DFT results

Q: What does r2SCAN+rVV10 on rev-vdW-DF2 geometries give for an ordered monolayer of the thiol C6H6S (R-SH → RS* + ½ H2, R = phenyl) on (0001) face of bare rhenium (surface density 3.81 molecules per nm², 2 in each cell) (remark: this kind of calculation missed its lab check; such changes were mostly too negative; a ring has leant over, and binds through its carbons)?
A: The ΔWF upon coating is -1.73 eV.

Task: estimate the optB88-vdW on rev-vdW-DF2 geometries result for an ordered monolayer of the amine C12H27N (R-NH2 → RNH2*, R = dodecyl) on (111) face of bare gold (surface density 3.92 molecules per nm², 2 in each cell) (remark: this kind of calculation missed its lab check; such changes were mostly too negative; noisy by about 0.05 eV; without the herringbone reconstruction).
Answer: ΔWF upon coating -2.54 eV